Calculated properties

the transition state of the gas-phase ligand exchange Ta(N(CH3)2)5 + SiH2Cl2 → Ta(N(CH3)2)4Cl + SiH2ClN(CH3)2 (singlet path, step 1 of 2) was studied in ωB97X-D3(BJ), where its d(Si–N) for the bond formed by the reaction equals 2.80 Å and its Mayer bond order of the Si–N bond formed in the reaction equals 0.14.
adsorbed MoF5 on the silicon-terminated (110) surface of Mo3Si already bearing 5.9 CH3 per square nanometer (slab cell with a surface area of 1.35 nm²) was studied in RPBE//rev-vdW-DF2 (remark: the same calculation in rev-vdW-DF2 missed its lab check on clean surfaces; the layer rearranges into a higher form than its reference, and a lower one may exist), where its adsorbate binding energy (negative = attractive) equals 0.37 eV.
Within ωB97M-V/C-PCM//B3LYP-D4, the aqueous reaction HF + Hf(OH)3(NHHfF3) → HfF4 + Hf(OH)3(NH2) (undissociated molecules at 1 mol/L in pure water, no explicit solvent) (remark: checked against only a few measurements) is found to have a reaction free energy at 25 °C of -91.0 kJ mol⁻¹.
a free-standing (100) film of 6 cation layers cut from rutile (P42/mnm) TiO2 (2×2 cell, with 1 × (3 O replaced by 2 N) on each face per 54 Å² cell) was studied in PBEsol on r2SCAN+rVV10 geometries (remark: not checked against measurements; these methods wrongly put other TiO2 phases below rutile), where its energy relative to the bulk rutile (P42/mnm) phase and free NH3 and H2O at 0 K equals 596.0 meV per cation.
Within r2SCAN molecular dynamics, the recoil ejection of AlF3 from the surface of fluorinated alpha-Al2O3 (1-102) bearing 8.2 on-top F/nm² and 8.2 bridge-bonded F/nm² (9.952 eV recoil along the outward surface normal applied to AlF3 as a unit, bridging ligands included, 3 Al-O and 4 F-Al surface bonds, Al 1.57 Å beneath the topmost atom, 1.22 nm² supercell, T = 0 K, single MD trajectory) (remark: may be off, as the trajectory didn't conserve energy well) is found to have a maximum attractive force on the departing AlF3 of 6.26 eV/Å, an AlF3 displacement along the outward normal at peak force of 0.740 Å, a polar ejection angle θ of AlF3 at the moment of escape of 23 degrees, a lateral KE of the ejected AlF3 as it comes clear of 0.08 eV, an internal kinetic energy E_kin,int of AlF3 on clearing the surface of 1.15 eV and a kinetic energy E_k of the slab as the AlF3 comes free of the surface of 1.97 eV.
Within r2SCAN on r2SCAN+rVV10 geometries, an O atom (in O2; bonded to O, and to N of the surface) of reacted O2 (split into O (on N) and O (on Si)) on a-Si3N4 terminated by F (4.3 nm⁻²) and NH (4.3 nm⁻²) (adsorbed at an areal density of 0.86/nm²) (remark: one small patch, and a learned potential made the glass; the surface is metastable, as it has a lower form; other products may be lower; less sure, as electrons probably drifted into a level that the hole pulls down) is found to have a QTAIM charge of O in the presence of the core hole, including the hole's charge of -0.17 e and an adsorbate's uptake of Bader electrons in response to core ionisation (overstates the charge transfer) of 0.75.
A B–Be defect pair (B_{Ga}–Be_{i}) in wurtzite GaN [P6_3mc] (charge +1, spin 1/2, about Cs symmetry, nucleus: B with 3 N at 1.51 to 1.65 Å and 1 Be at 1.89 Å, part of the defect and with the most spin) was studied in r2SCAN on HSE06 geometries (remark: this charge is never the stable one), where its e²qQ/h for ¹¹B equals 1.12 MHz and its integrated spin magnetization in the atom's Voronoi volume equals 0.498 electrons.
The reaction Si-O + HF → Si-F + H-O of one molecule with one Si-O bond in Na2Si2O5 with an amorphous structure (for one 1.57 Å Si–O bond chosen for a low-energy transition state, attacked Si bonded to 4 O, leaving O bonded to 1 Si and 3 Na at 94°, 99° and 127° to that bond) was studied in r2SCAN+rVV10 (remark: this method missed its lab check on reaction energies; a learned potential made the glass; other bonds change too; the search is unsure in glasses with a metal; the attacked bond doesn't fully break), where its reaction free energy ΔG (T = 25 °C, p = 1 bar for each gas) equals -0.66 eV, its reaction free energy ΔG (T = 400 °C, p = 1 bar for each gas) equals -0.07 eV and its reaction free energy ΔG (T = 900 °C, p = 1 bar for each gas) equals 0.69 eV.